First-principles data

F-43m ZnTe(111)A on P-3m1 Ag2BaS2(0001), fit 2 / r2SCAN+rVV10 with HSE06 band edges / valence offset (film less substrate): 1.05 eV / conduction offset (film less substrate): 1.10 eV
Pm-3m CsCl(110) on I-42d CuGaS2(101) / r2SCAN+rVV10 with HSE06 band edges / valence offset (film less substrate): -2.16 eV / conduction offset (film less substrate): 2.25 eV
ferroelectric orthorhombic zirconia(100)/cubic lead telluride (100) heterointerface / r2SCAN+rVV10 with HSE06 band edges / valence offset (film less substrate): -3.43 eV / conduction offset (film less substrate): 1.68 eV
Fm-3m MgS(100) on Pnma SrSnO3(010) / r2SCAN+rVV10 with HSE06 band edges / valence offset (film less substrate): 1.02 eV / conduction offset (film less substrate): 1.28 eV